Calculated properties

Task: estimate the DFT-PBE result for Ca3CdC4O12 in P-1.
Answer: formation enthalpy -2.06 eV/atom

Task: estimate the DFT-PBE result for silver at the copper position (AgCu) (site 1 of 3) in CuAl in P-1, triclinic (6.67% Ag).
Answer: density of states within about 0.4 eV of the Fermi energy 0.196 states/eV per atom

Q: What does DFT-PBE give for CrNaO2 in C2/m, monoclinic?
A: The largest local magnetic moment (spin contribution) is 2.733 μ_B.

Task: estimate the HSE06@PBE result for a slab cut parallel to the (110) plane of Si2N2O (about 9 Å thick, with Sb for the outermost N).
Answer: theoretical smallest valence-to-conduction band gap at the same k-point 2.436 eV

Task: estimate the r²SCAN+D3(BJ) result for a neutral vacant tungsten site (VW) in ordered W0.5Mo0.5S2 in P-3m1, trigonal (48-atom cell, from the pure elements).
Answer: formation enthalpy 6.64 eV

Task: estimate the optB88-vdW result for a sheet of 3R-WS2 in R3m (1 layer).
Answer: energy of cleavage 0.45 J/m2

Task: estimate the DFT-PBEsol result for TiYGe in P4/nmm, tetragonal.
Answer: density of states within about 0.4 eV of the Fermi energy 1.054 states/eV per atom

Q: What does vdW-DF-cx give for Mo2SeTe3 in Pmn21 (remark: doubtful: it includes the strain energy of another functional's geometry)?
A: The formation enthalpy is -0.36 eV/atom.

Task: estimate the DFT-PBEsol result for ilmenite-type NbLiO3 (0001) in R-3, rhombohedral (14.2 Å film).
Answer: ionization potential (IP) 6.74 eV

Task: estimate the DFT-PBEsol result for HfTiNb4Mn2P4 in Pm.
Answer: average bond length from Hf to its 6 closest atoms 2.566 Å and average bond length from Ti to its 6 closest atoms 2.472 Å

Task: estimate the DFT-PBEsol result for Al2Mo3TiC2 in P3m1, trigonal.
Answer: density of states within about 0.4 eV of the Fermi energy 0.449 states/eV per atom

Task: estimate the DFT-PBE result for a (110) slab of zircon (ZrSiO4) (9.4 Å film).
Answer: theoretical smallest valence-to-conduction band gap at the same k-point 4.371 eV